Computed values

- Mn4GeC2As in P-6m2, no. 187: r2SCAN log moment slope with log volume 1.47, hydrostatic bulk modulus 153 GPa
- Mn2GaV2Se8 (manganese gallium vanadium selenide) in Imm2, no. 44: r2SCAN log moment slope with log volume 0.46, hydrostatic bulk modulus 50.3 GPa
- Cr2VTe4 in C2/m: r2SCAN log moment slope with log volume 0.30, hydrostatic bulk modulus 51.0 GPa
- MnCoP (manganese cobalt phosphide) in Pnma, no. 62: r2SCAN log moment slope with log volume 0.91, hydrostatic bulk modulus 170 GPa
- intermetallic Ti8V2Fe in C2/m, no. 12: r2SCAN log moment slope with log volume 2.17, hydrostatic bulk modulus 105 GPa
- Cu2InIrO6 in C2/c: r2SCAN log moment slope with log volume 2.22, hydrostatic bulk modulus 145 GPa
- Ta2CrB6 in P6/mmm: r2SCAN log moment slope with log volume 1.61, hydrostatic bulk modulus 268 GPa
- Ba2FeIr3O12 (barium iron iridium oxide) in R-3m, no. 166: r2SCAN log moment slope with log volume 0.93, hydrostatic bulk modulus 123 GPa
- Ag2FeF6 (silver iron fluoride) in C2/m, no. 12: r²SCAN+U log moment slope with log volume 0.06, hydrostatic bulk modulus 81.1 GPa
- PdCr3S6 in R-3: r2SCAN log moment slope with log volume 0.54, hydrostatic bulk modulus 72.2 GPa
- La5Pb3I (lanthanum lead iodide) in P63/mcm, no. 193: r2SCAN log moment slope with log volume 0.31, hydrostatic bulk modulus 48.6 GPa
- SrFeSbO5 in C2/c, no. 15: r²SCAN+U log moment slope with log volume 0.01, hydrostatic bulk modulus 96.1 GPa